DFT results

Crystal; Theory; Remark; Insulator density [g/cm3]; Electronic contribution to the insulator's dielectric constant
amorphous Zn0.7Ti0.3O1.3 on GaN; r2SCAN meta-GGA; a learned potential made the glass; 4.759; 4.250
amorphous B0.9Al0.1O1.5 on Si; r2SCAN meta-GGA; "a learned potential made the glass; this method failed its lab check"; 1.621; 1.967
a-Tm0.9Y0.1O1.5/GaN interface; r2SCAN meta-GGA; a learned potential made the glass; 8.599; 3.767
amorphous ZrO2 on monolayer MoSe2; r2SCAN meta-GGA; "a learned potential made the glass; this method failed its lab check"; 5.262; 4.525
a-B0.6Nb0.4O1.9/4H-SiC interface; r2SCAN meta-GGA; a learned potential made the glass; 2.667; 2.859
a-Zr0.9Sc0.1O1.95/4H-SiC interface; r2SCAN meta-GGA; a learned potential made the glass; 5.049; 4.449
amorphous HfO2 on 4H-SiC; r2SCAN meta-GGA; a learned potential made the glass; 8.912; 4.128
a-InTaO4/GaN interface; r2SCAN meta-GGA; a learned potential made the glass; 7.281; 4.135
a-Al0.5Si0.5O0.7N0.7/GaN interface; r2SCAN meta-GGA; a learned potential made the glass; 2.599; 3.024
a-Hf0.9Zr0.1O2/GaN interface; r2SCAN meta-GGA; a learned potential made the glass; 8.398; 4.052
a-B0.9Al0.1O1.29N0.14/GaN interface; r2SCAN meta-GGA; a learned potential made the glass; 1.712; 2.125
a-Ta0.6Zr0.4O2.3/GaN interface; r2SCAN meta-GGA; a learned potential made the glass; 6.409; 4.076
amorphous Ga0.6Ti0.4O1.7 on 4H-SiC; r2SCAN meta-GGA; a learned potential made the glass; 4.125; 3.747
a-Hf0.7Mg0.3O1.46N0.16/GaN interface; r2SCAN meta-GGA; a learned potential made the glass; 7.949; 4.116
a-LaO0.91N0.39/GaN interface; r2SCAN meta-GGA; a learned potential made the glass; 5.761; 4.998
a-La0.6Al0.4O1.5/monolayer MoS2 interface; r2SCAN meta-GGA; "a learned potential made the glass; this method failed its lab check"; 5.110; 3.589
a-Ge0.8Mg0.2O1.8/4H-SiC interface; r2SCAN meta-GGA; a learned potential made the glass; 3.689; 2.677
a-Si0.9Er0.1O1.67N0.19/GaN interface; r2SCAN meta-GGA; a learned potential made the glass; 2.884; 2.415
a-Si0.7Ta0.3O1.31N0.56/GaN interface; r2SCAN meta-GGA; a learned potential made the glass; 4.120; 3.279
a-Ho0.6Sc0.4O1.5/4H-SiC interface; r2SCAN meta-GGA; a learned potential made the glass; 6.745; 3.935
amorphous Hf0.9La0.1O1.95 on Si; r2SCAN meta-GGA; "a learned potential made the glass; this method failed its lab check"; 8.592; 4.111
a-Tb2O3/monolayer WS2 interface; r2SCAN meta-GGA; "a learned potential made the glass; this method failed its lab check"; 7.695; 3.812
a-Mg0.6Zr0.4O1.4/Ga2AsP interface; r2SCAN meta-GGA; "a learned potential made the glass; this method failed its lab check"; 4.091; 3.584
amorphous B0.6Lu0.4O1.5 on GaN; r2SCAN meta-GGA; a learned potential made the glass; 5.345; 2.793
a-Ba0.6Y0.4O1.2/SiGe3 interface; r2SCAN meta-GGA; "a learned potential made the glass; this method failed its lab check"; 4.873; 3.499
a-Al0.5Si0.5O1.5N0.17/4H-SiC interface; r2SCAN meta-GGA; a learned potential made the glass; 2.473; 2.427
a-B0.6Al0.4O1.5/InP interface; r2SCAN meta-GGA; "a learned potential made the glass; this method failed its lab check"; 2.106; 2.210
a-Hf0.5Ti0.5O1.22N0.52/Si interface; r2SCAN meta-GGA; "a learned potential made the glass; this method failed its lab check"; 6.718; 5.600
a-Zr0.9La0.1O1.42N0.35/monolayer WS2 interface; r2SCAN meta-GGA; "a learned potential made the glass; this method failed its lab check"; 5.459; 5.147
amorphous Sn0.8Lu0.2O1.9 on 4H-SiC; r2SCAN meta-GGA; a learned potential made the glass; 6.795; 3.932
a-Si2Y2O7/InP interface; r2SCAN meta-GGA; "a learned potential made the glass; this method failed its lab check"; 3.715; 2.924
amorphous Ca0.6Hf0.4O1.4 on monolayer MoTe2; r2SCAN meta-GGA; "a learned potential made the glass; this method failed its lab check"; 5.374; 3.384